Within RPBE ΔSCF on r²SCAN+rVV10 geometries, a surface Ti atom (bonded to 5 N, and to 2 C of the adsorbate; 0.1 Å below the adsorbate-free surface's top heavy atom) beside intact adsorbed thiophene on bare TiN(100) (coverage 0.86 per nm²) (remark: its lab check passed, but had no case like this) is found to have a core-level Ti 2p3/2 binding-energy shift (relative to the substrate's own line) of 0.12 eV.
Within r²SCAN ΔSCF on r²SCAN+rVV10 geometries, a surface Ti atom (bonded to 8 Si, and to N of the adsorbate; level with the adsorbate-free surface's top heavy atom) beside intact adsorbed N2H4 on bare C54-TiSi2(001) (coverage 0.64 per nm²) (remark: its lab check passed, but had no case like this; the thin slab distorts; the surface is metastable, as it has a lower form) is found to have a core-level Ti 2p3/2 binding-energy shift (relative to the substrate's own line) of 0.64 eV, an initial-state part of the Ti 2p3/2 shift (relative to the substrate's own line) of 0.97 eV and a final-state (screening) part of the Ti 2p3/2 shift (relative to the substrate's own line) of -0.33 eV.